post-reaction complex of the silylation SnCl$_2$ + SiH$_4$ → Sn(SiH$_3$)Cl + HCl in the gas phase, spin-zero state
functional: ωB97X-D3(BJ)
entropy with respect to the infinitely separated reactants (298 K, 1 bar): -105.5 J/(mol K)
Hirshfeld charge of the first reactant fragment: -0.01 e

product complex of the gas-phase ligand exchange Ru(C2H5)Cp(CO)2 + AlH3 → RuHCp(CO)2 + AlH2(C2H5), spin-zero state
functional: ωB97X-D3(BJ)
entropy with respect to the infinitely separated reactants (298 K, 1 bar): -142.2 J/(mol K)
d(Ru–Al) of the additional bond between the reactants: 2.92 Å
Mayer bond order of the extra ruthenium–aluminum bond connecting the two reactant fragments: 0.22
Hirshfeld charge of the first reactant fragment: 0.18 e

product complex for the gas-phase ligand-exchange reaction IrF$_6$ + BCl$_3$ → IrClF$_5$ + BCl$_2$F, S = 3/2
functional: ωB97X-D3(BJ)
entropy with respect to the infinitely separated reactants (298 K, 1 bar): -137.0 J/(mol K)
d(F–B) of the additional bond between the reactants: 1.50 Å
Mayer bond order of the extra fluorine–boron bond connecting the two reactant fragments: 0.71
Hirshfeld charge of the first reactant fragment: -0.20 e
net unpaired spin population on the atoms from the first reactant: 1.98

an intermediate of the gas-phase ligand exchange TaCl5 + AlH3 → TaHCl4 + AlH2Cl, singlet, with both the old and the new bonds
functional: ωB97X-D3(BJ)
entropy with respect to the infinitely separated reactants (298 K, 1 bar): -143.6 J/(mol K)
d(Ta–Al) of the additional bond between the reactants: 3.08 Å
Mayer bond order of the extra tantalum–aluminum bond connecting the two reactant fragments: 0.20
Hirshfeld charge of the first reactant fragment: 0.06 e

reactant complex of the gas-phase protolysis Ir(acac)(CO)2 + HN(CH3)2 → Ir(N(CH3)2)(CO)2 + Hacac, singlet; Hacac: acetylacetone (enol), acac: acetylacetonate
functional: ωB97X-D3(BJ)
entropy with respect to the infinitely separated reactants (298 K, 1 bar): -158.5 J/(mol K)
Hirshfeld charge of the first reactant fragment: -0.24 e

reactant complex of the gas-phase abstraction Pt(acac)2 + H → Pt(CH3C(O)CHC(CH2)O)(acac) + H2, doublet; acac: acetylacetonate
functional: ωB97X-D3(BJ)
entropy with respect to the infinitely separated reactants (298 K, 1 bar): -91.2 J/(mol K)
d(Pt–H) of the additional bond between the reactants: 1.77 Å
Mayer bond order of the extra platinum–hydrogen bond connecting the two reactant fragments: 0.69
Hirshfeld charge of the first reactant fragment: 0.14 e
net unpaired spin population on the atoms from the first reactant: 0.59

gas-phase ReF$_6$ + SiH$_3$ abstraction product complex before separation into ReF$_5$ and SiH$_3$F, triplet state
functional: ωB97X-D3(BJ)
entropy with respect to the infinitely separated reactants (298 K, 1 bar): -125.7 J/(mol K)
Hirshfeld charge of the first reactant fragment: -0.31 e
net unpaired spin population on the atoms from the first reactant: 1.99

reactant complex of the gas-phase reaction Al(CH3CH(CH3)O)(CH3)2 + Si(NH2)4 → Al(CH3)2(NH2) + Si(NH2)3(OCH(CH3)2), singlet; second reactant: a molecular model of an amino group; surface modeled: silicon nitride
functional: ωB97X-D3(BJ)
entropy with respect to the infinitely separated reactants (298 K, 1 bar): -202.8 J/(mol K)
Hirshfeld charge of the first reactant fragment: -0.25 e

the reactant complex of the gas-phase insertion HfCl4 + SiCl2 → Hf(SiCl3)Cl3, singlet
functional: ωB97X-D3(BJ)
entropy with respect to the infinitely separated reactants (298 K, 1 bar): -178.6 J/(mol K)
d(Hf–Cl) of the additional bond between the reactants: 2.66 Å
Mayer bond order of the extra hafnium–chlorine bond connecting the two reactant fragments: 0.41
Hirshfeld charge of the first reactant fragment: -0.12 e

precursor complex in the gas-phase ligand metathesis of MoCl$_5$ with Zn(C$_2$H$_5$)$_2$ giving Mo(C$_2$H$_5$)Cl$_4$ and Zn(C$_2$H$_5$)Cl, 2S+1 = 2
functional: ωB97X-D3(BJ)
entropy with respect to the infinitely separated reactants (298 K, 1 bar): -175.9 J/(mol K)
Hirshfeld charge of the first reactant fragment: 0.17 e
net unpaired spin population on the atoms from the first reactant: 0.99

precursor complex in the gas-phase ligand metathesis of Rh(CH$_2$CHCH$_2$)$_3$ with AlH(CH$_3$)$_2$ giving RhH(CH$_2$CHCH$_2$)$_2$ and Al(CH$_2$CHCH$_2$)(CH$_3$)$_2$, spin-zero state
functional: ωB97X-D3(BJ)
entropy with respect to the infinitely separated reactants (298 K, 1 bar): -199.3 J/(mol K)
d(Rh–Al) of the additional bond between the reactants: 2.79 Å
Mayer bond order of the extra rhodium–aluminum bond connecting the two reactant fragments: 0.18
Hirshfeld charge of the first reactant fragment: 0.37 e

product complex of the gas-phase reaction MoOF4 + Si(OH)3(Si(OH)3) → MoO(Si(OH)3)F3 + SiF(OH)3, singlet; second reactant: a molecular model of an oxygen vacancy, which is an Si-Si bond; surface modeled: silica
functional: ωB97X-D3(BJ)
entropy with respect to the infinitely separated reactants (298 K, 1 bar): -178.7 J/(mol K)
d(Mo–O) of the additional bond between the reactants: 2.43 Å
Mayer bond order of the extra molybdenum–oxygen bond connecting the two reactant fragments: 0.24
Hirshfeld charge of the first reactant fragment: -0.28 e

reactant-side complex on the gas-phase potential energy surface for MoOF$_4$ + SiH$_3$OSiOSiH$_3$ → MoO(SiF(OSiH$_3$)$_2$)F$_3$, singlet; second reactant: a molecular model of a twofold Si, which is a silylene; surface modeled: silica
functional: ωB97X-D3(BJ)
entropy with respect to the infinitely separated reactants (298 K, 1 bar): -174.6 J/(mol K)
d(Mo–O) of the additional bond between the reactants: 2.32 Å
Mayer bond order of the extra molybdenum–oxygen bond connecting the two reactant fragments: 0.25
Hirshfeld charge of the first reactant fragment: 0.00 e

product complex for Si(OCH$_3$)$_3$(CH$_2$CH$_2$CH$_3$) + Si(O)(OSiH$_3$)$_3$ → Si(OCH$_3$)$_3$(CH$_2$CH$_2$CH$_2$) + Si(OH)(OSiH$_3$)$_3$ in the gas phase, doublet; second reactant: a molecular model of a non-bridging oxygen, which is an Si-O radical; surface modeled: silica
functional: ωB97X-D3(BJ)
entropy with respect to the infinitely separated reactants (298 K, 1 bar): -224.1 J/(mol K)
Hirshfeld charge of the first reactant fragment: 0.33 e
net unpaired spin population on the atoms from the first reactant: 0.99

prereaction complex for the Si(OCH$_3$)$_2$(CH$_2$CH$_2$CH$_3$)(OB(OSiH$_3$)$_2$) + CH$_3$OH channel of the gas-phase Si(OCH$_3$)$_3$(CH$_2$CH$_2$CH$_3$) + B(OH)(OSiH$_3$)$_2$ reaction, singlet; second reactant: a molecular model of boron's hydroxyl; surface modeled: silica
functional: ωB97X-D3(BJ)
entropy with respect to the infinitely separated reactants (298 K, 1 bar): -183.6 J/(mol K)
Hirshfeld charge of the first reactant fragment: 0.11 e

reactant complex of the gas-phase oxidative addition RhCp(CO) + HI → RhHCpI(CO), spin-zero state
functional: ωB97X-D3(BJ)
entropy with respect to the infinitely separated reactants (298 K, 1 bar): -137.9 J/(mol K)
Hirshfeld charge of the first reactant fragment: -0.16 e